Computed values

cubic scandium gallium nitride (Sc6Ga2N) (Fm-3m), Zn replacing Ga, on 1 of 8 sublattice sites; r2SCAN+SOC; average DOS within approximately ±0.4 eV of the Fermi level: 0.835 states/eV per atom
triclinic CaCu2Sb2O4Se2 (P-1), P replacing Se, on 1 of 8 sublattice sites; rVV10; average DOS within approximately ±0.4 eV of the Fermi level: 0.417 states/eV per atom